DFT results

We ran HSE06 ΔSCF on r²SCAN+rVV10 geometries on an Al atom (bonded to 2 C and Cl, and to O of the surface) of intact adsorbed AlMe2Cl on pristine surface of amorphous Al<sub>2</sub>O<sub>3</sub> (at a coverage of 0.90/nm²) (remark: its lab check passed, but had no case like this; one small patch, and a learned potential made the glass; at best metastable, as a reacted form is lower) and found that its Al 2p3/2 CLS relative to the substrate component is -0.86 eV. We ran transition-state theory on r²SCAN+rVV10 on the reaction Mo(PhEt)2 → Mo(PhEt)* + PhEt* (Mo(PhEt)2 = bis(ethylbenzene)molybdenum) on Pt(111) (clean surface) (1.07 nm² slab cell, gas phase at 10 Pa) (remark: this method missed its lab check on sticking probabilities; a by-product's leaving isn't counted; a structure isn't fully relaxed; crowded by its periodic images; from a constrained structure, not a true saddle; its electronic state is in doubt; the adsorbed molecule has a nearly broken bond; with estimated vibrations) and found that its log₁₀ of the net reaction rate per surface site (s⁻¹) at 150 °C, side reactions ignored is 3.5, its log₁₀ of the net reaction rate per surface site (s⁻¹) at 250 °C, side reactions ignored is 3.8, its log₁₀ of the net reaction rate per surface site (s⁻¹) at 350 °C, side reactions ignored is 3.8 and its log₁₀ of the net reaction rate per surface site (s⁻¹) at 450 °C, side reactions ignored is 3.8.